formula; symmetry; theory; result
BiTi8Hf4Sb3; Cm; DFT-r2SCAN; "avg. distance from Sb to its 9 NNs 2.906 Å; avg. distance from Bi to its 9 NNs 2.934 Å"
Bi3Sr8SbO2; Amm2; DFT-r2SCAN; avg. distance from Sb to its 9 NNs 3.486 Å